HSE06 predicts that N incorporated on the O sublattice (NO) in theta-alumina in C2/m, #12 (charge +2, spin 1/2, on the O site with 3 Al at a mean 1.83 Å, about C1 symmetry, nucleus: Al with 5 O at 1.85 to 2.01 Å and 1 N at 2.08 Å, 2.08 Å from the atom with the most spin) has a quadrupole coupling constant C_Q(²⁷Al) of -2.70 MHz, an EFG asymmetry (V_xx − V_yy)/V_zz of 0.58, a Voronoi atomic spin population ρ of -0.001 electrons, an atomic s spin population ρ_s (PAW sphere) of -0.002 electrons, a site-projected net spin of p character (PAW sphere) of -0.002 electrons and a d-orbital spin population in the atom's PAW sphere of 0.001 electrons.